First-principles data

r2SCAN+rVV10 gives La2 Mg7 in P-3m1, No. 164 a net magnetic moment μ of 0.00 μB per atom. DFT (r2SCAN) gives HfRh3 in Pm-3m a net magnetic moment μ of 0.00 μB per atom.